Calculated properties

When O3 Rb2 Ti1 [No. 64] is calculated with DFT-r2SCAN, the distance to the next valence band is 0.00 eV.

When La2 N4 W1 [No. 70] is calculated with DFT-r2SCAN, the distance to the next valence band is 0.00 eV.

We ran DFT-r2SCAN on La2 O5 Pt1 Sr1 [No. 127] and found that its distance to the next valence band is 0.00 eV.

When F6 Ge1 K2 [No. 186] is calculated with DFT-r2SCAN, the distance to the next valence band is 0.00 eV.